initially bare Ge(100), with buckled dimers (p(2×2)), after adsorbing 7.8 Br per nm², 1.28 nm² cell by r2SCAN+rVV10 (remark: a rebuilt layer, which a real surface needn't reach; from a provisional projection) -> baseline mean ICOHP per surviving Ge–Ge back bond, prior to modification, surface Ge that goes on to bond 1 added Br -4.82 eV, mean ICOHP of the intact Ge–Ge back bonds after modification, for surface Ge bonded to 1 added Br -4.85 eV